DFT results

formula  symmetry  case  method  remark  result  experiment
ZrCuGe  Pnma  -  DFT (r2SCAN)  -  crystallographic density Dx 7.81 g/cm³; formation energy ΔEcp relative to the most competing phases 5 meV per atom; energy of cohesion 5.13 eV per atom; density of states at the Fermi energy 0.40 per eV per atom  -
InSbO2F4  P21/c  (100) surface  r²SCAN+rVV10  from the mean of two faces 1.5 eV apart  electron affinity Eea calculated with a semilocal XC functional 6.17 eV; semilocal ionization energy 8.18 eV  -
ZnLa₂O₂Te₂  P4₂/nmc, no. 137  -  r²SCANh  -  computed lowest direct bandgap 2.87 eV; computed band-gap energy (incl. SOC) 2.33 eV; crystallographic density Dx 6.32 g/cm³; formation energy ΔEcp relative to the most competing phases 27 meV per atom  -
Ti₅Sc₃N₅  C2/m, no. 12  -  DFT (r2SCAN)  -  volume per atom 12.4 Å^3/atom  -
Sn₇Pt₅Ir₂Ta₆  C2, no. 5  element: Pt  r²SCAN, initial state alone  -  average Pt 4f7/2 binding energy in the initial-state approximation 71.68 eV; range of initial-state Pt 4f7/2 binding energies across sites 0.45 eV  -
AcAlO3  Pm-3m  (211) surface  DFT (r2SCAN)  -  surface energy 1.55 J/m2  -
Lu₂SrSe₄  Pnma, no. 62  -  hybrid DFT (HSE06)  -  computed bandgap 2.24 eV  -
AuCu₄Sc (111)  F4̄3m, no. 216  -  DFT (r2SCAN)  -  surface energy 1.60 J/m2  -
Sc2O2S  P63/mmc  -  DFT (r2SCAN)  -  enthalpy of formation -3.34 eV per atom  formation enthalpy = -3.789 eV/atom (hexagonal, 298 K)
Nb₂Ba₄O₉ (021)  P2/c, no. 13  -  DFT (r2SCAN)  -  surface energy 0.66 J/m2  -
Sc₁₂K₂Ge₃PS₁₁  Ama2, no. 40  -  DFT (r2SCAN)  -  enthalpy of formation -1.85 eV per atom  -
RhFe₃ (001)  P4/nmm, no. 129  slab: large  RPBE  -  Ead of N using RPBE 0.04 eV; Ead of O using RPBE 0.98 eV; difference in energy of adsorption (N minus O) at the GGA-RPBE level -0.94 eV  -
Mg₂CuO₃  P4/nmm, no. 129  -  r²SCAN+U+rVV10  -  G-modulus 92 GPa; tensile modulus 234 GPa  -
AgLiSiS₃  C222₁, no. 20  point defect P(S)  r²SCAN+rVV10  -  room-temperature linewidth of the acceptor emission band 0.40 eV  -
Cs₂TeS₂  Cmc2₁, no. 36  -  r²SCAN+rVV10  -  magnetization M 0.00 μB/atom  -
InLa₂O₂  I4/mmm, no. 139  -  hybrid DFT (HSE06)  -  computed lowest direct bandgap 0.18 eV  -
ZrSc₂N₃  I4/mmm, no. 139  -  DFT (r2SCAN)  -  crystallographic density Dx 5.33 g/cm³; formation energy ΔEcp relative to the most competing phases 2 meV per atom; energy of cohesion 6.83 eV per atom; density of states at the Fermi energy 0.18 per eV per atom  -
CrBa₃O₅  I4/mcm, no. 140  -  DFT (r2SCAN)  -  largest site-resolved magnetic moment 1.46 μ_B; magnetization 0.00 T; FM stabilisation energy against the most favourable competing order -2 meV per magnetic atom  -
CaBa₃As₂F₂ (001)  P1̄, no. 2  -  HSE06, as a correction to r²SCAN+rVV10  about 0.9 eV more on a face of like energy  HSE06 ionization potential 2.27 eV; electron affinity χ of the lowest-energy surface calculated with HSE06 -0.02 eV  -
Zn₂MgRb₂Si₂H₁₀  C2/c, no. 15  -  DD-RSH-CAM with spin-orbit coupling  -  computed bandgap 4.26 eV  -
Zr₂Hf₂₃Be₂₄Te₂₄  Pmm2, no. 25  -  r²SCAN+rVV10  -  magnetization M 0.00 μB/atom  -
Y₃Ag₂NaF₁₂  P3, no. 143  -  DFT (r2SCAN)  -  magnetization M 0.00 μB/atom  -
AlScY  P6₃/mmc, no. 194  -  DFT (r2SCAN)  -  incompressibility 63 GPa  -
Mo₁₅ErC₈  P1, no. 1  erbium dissolved at low concentration  DFT (PBEsol)  -  enthalpy of solution of the dopant 0.16 eV; E_sol(dopant) at the solubility limit 1.00 eV; impurity relaxation volume Ω_rel 7.2 Å3  -